First-principles data

r2SCAN+SOC run on CuIrS2 (space group R-3m), (11-20) surface, 3.6 Å film finished: surface energy = 0.90 J/m2
r2SCAN+D3(BJ) run on Sn₃PtS₄Se₄ (space group Pm), bismuth dopant on a tin site (BiSn) (next to 3 S and 3 Se), 1 in 6 finished: lattice constant a = 6.453 Å, lattice constant b = 3.735 Å, lattice constant c = 12.07 Å, mean distance from the doped site to its 6 nearest neighbours = 2.756 Å, change in volume per atom = 2.182 %
MS0 run on HfV₆P₄ (space group P6̄m2) (remark: doubtful: the average over energy may be far from the value at the Fermi level itself, and can even change the other way) finished: density of states within about 0.4 eV of the Fermi level = 0.748 states/eV per atom
mTASK run on Mg₃Y₂Sc (space group P4/mmm), (110) facet, 5.2 Å film finished: work function = 3.17 eV